MgHg₇SSe₇ (P3m1), lattice fixed to that of MgCd₇SSe₇
functional: hybrid DFT (HSE06)
computed band gap E_g: 0.2 eV

Hg₄S₃Te (P3m1)
functional: DFT (PBEsol)
c44: 11.48 GPa
ν (Hill average): 0.379
longitudinal sound velocity v_l (polycrystalline): 3.044 km/s
isotropic aggregate V_S: 1.343 km/s
Debye temperature derived from elastic moduli: 149.6 K